Computed values

Calculations on NbBiO4 in P2/c with HSE06 hybrid DFT yield a mean distance between the bismuth site and the 6 closest atoms of 2.377 Å. Calculations on In6GaAs7 in R3 with GGA-PBEsol (remark: without LO-TO splitting) yield an ω_max(Γ) of 238 cm⁻¹. With GGA-PBEsol, we obtain for Ga2ZnCu in Cmcm (remark: without LO-TO splitting) an ω_max(Γ) of 219 cm⁻¹. Calculations on Mo3Ta4 in I4/mmm (uniaxial strain ∥ [100]: +2%) with EAM (force field) yield a volume per atom of 17 A^3/atom. With HSEsol, we obtain for C7Br5N in Pc a calculated minimum direct band gap of 3.870 eV. Calculations on Li14MnCuO9 in P3 (+1% biaxial strain in the (0001) plane) with GGA-PBEsol yield a calculated bandgap energy of 0.0 eV. Calculations on ScBaP2O8 in P-3m1 with DFT-LDA yield a density of states N(E) averaged over approximately EF ± 0.4 eV of 0.651 states/eV per atom. Calculations on AlGa2B2As5 in Cm (biaxially strained by -1% in the (010) plane) with r2SCAN meta-GGA yield a harmonic mean of the directional hole effective masses of 0.208 m₀, an E_strain of 2.719 meV/atom and an avg. in-plane stress (+ = tension) of -2.348 GPa. With mBEEF, we obtain for Zr5Ru4In in P4/mmm (+2.4% uniaxial strain along [100], other dimensions held) a calculated bandgap energy of 0.0 eV. With r2SCAN meta-GGA, we obtain for V2In in Cmcm a density of 7.592 g cm⁻³, an average nearest-neighbor distance ⟨dNN⟩ of 2.620 Å, an a-axis lattice constant of 4.442 Å, a b lattice parameter of 12.72 Å, a c-axis lattice parameter of 3.356 Å and a mean distance between the indium site and the 14 closest atoms of 2.946 Å. Calculations on Co2PtGe4 in R-3m with MACE-MPA-0 (machine-learned potential) yield a stiffness matrix element C44 of 74.82 GPa, a Poisson's ratio (Voigt–Reuss–Hill average) of 0.356, a longitudinal acoustic velocity (polycrystalline average) of 4.752 km/s, a polycrystalline transverse sound velocity of 2.247 km/s and a Debye temperature ΘD from the average sound velocity of 303.0 K. With GGA-PBEsol, we obtain for Nb5Mo3 in P4/mmm a volume per atom of 17 A^3/atom. Calculations on SnPb4S2Se3 in R-3m (biaxially strained by -2% in the (0001) plane) with GGA-PBEsol yield a volume per atom of 26 A^3/atom. Calculations on TlHBr2 in I4/mcm (+3% shear strain between [110] and [001]) with HSE06 hybrid DFT yield a CBM effective mass of 0.32 m₀. Calculations on TlAg2NaSe2 in P-3m1 with TPSSh yield a calculated bandgap energy of 0.5 eV. With evGW0@r²SCAN, we obtain for AgAuCl4 in C2/m a calculated bandgap energy of 3.1 eV. Calculations on Cd2SeTe in P4/nmm with rev-vdW-DF2 yield a density of states N(E) averaged over approximately EF ± 0.2 eV of 0.353 states/eV per atom. With vdW-DF-C09, we obtain for Zn3MgCd2S6 in Pm a harmonic mean of the directional hole effective masses of 0.479 m₀. Calculations on CrMoSb4 in Cm with HISS yield a total magnetic moment per atom of 0.0 Bohr magnetons per atom. Calculations on Co3Ni2Cu2 in R3m (at 3 GPa) with GGA-PBEsol yield a density of states N(E) averaged over approximately EF ± 0.2 eV of 0.901 states/eV per atom, a spin polarization ratio near the Fermi energy of -63.43 % and a largest atomic spin magnetic moment of 1.600 μ_B. Calculations on ZnAl4As4Te in R3m (on the lattice of ZnAl4As4Se) with r2SCAN meta-GGA yield a stiffness matrix element C33 of 155.7 GPa, a stiffness matrix element C44 of 35.26 GPa, a Poisson's ratio (Voigt–Reuss–Hill average) of 0.293, a longitudinal acoustic velocity (polycrystalline average) of 5.631 km/s, a polycrystalline transverse sound velocity of 3.049 km/s and a Debye temperature ΘD from the average sound velocity of 356.9 K. With DFT-LDA, we obtain for LaN2 in Fm-3m a density of states N(E) averaged over approximately EF ± 0.2 eV of 1.359 states/eV per atom and an average band velocity magnitude at EF of 3.166 10⁵ m/s. With GGA-PBEsol, we obtain for BiSbTe3 in R3m (remark: doubtful: it relaxed to a cell whose proportions differ from the given one's by over 8%) a density of states N(E) averaged over approximately EF ± 0.2 eV of 0.471 states/eV per atom. Calculations on NiCoC2 in Pm with PET-OMat-S (machine-learned potential) (remark: without LO-TO splitting) yield an ω_max(Γ) of 1145 cm⁻¹. Calculations on Bi2AuAgSr2 in P-4m2 (uniaxial ε_[100] = +2%, ε⊥ = 0) with HSE06 hybrid DFT yield a calculated bandgap energy of 0.0 eV. Calculations on ZnHg3STe3 in R3m with SevenNet-0 (machine-learned potential) (remark: without LO-TO splitting) yield an ω_max(Γ) of 225 cm⁻¹. Calculations on Nb4Ti3N7 in R-3m (under 1.5 GPa) with r2SCAN meta-GGA yield an a-axis lattice constant of 3.042 Å, a c-axis lattice parameter of 53.33 Å, a density of 7.149 g cm⁻³, an average nearest-neighbor distance ⟨dNN⟩ of 2.158 Å, a shortest bond length from Ti to its first coordination sphere of 2.116 Å and a longest Ti bond length in the first coordination shell of 2.135 Å. Calculations on GaPt2Pu2 in P4/mbm with r2SCAN meta-GGA (remark: not the ground state) yield a ΔHf of -0.9 eV atom⁻¹. With GGA-PBEsol, we obtain for Mg8Cd2Se3STe6 in Pm a CBM effective mass of 0.16 m₀. Calculations on CuAg2SbTe4 in I-4 with EV93 yield a density of states N(E) averaged over approximately EF ± 0.2 eV of 0.173 states/eV per atom. Calculations on In2Ti6N in P-3m1 with DFT-LDA yield a density of states N(E) averaged over approximately EF ± 0.2 eV of 1.265 states/eV per atom. With HSE06 hybrid DFT, we obtain for Mo2W3Ta3 in Immm (uniaxial strain ∥ [001]: +2.4%) a density of states N(E) averaged over approximately EF ± 0.2 eV of 0.440 states/eV per atom, an E_strain of 8.132 meV/atom and a σ_uniaxial (tensile > 0) of 6.654 GPa.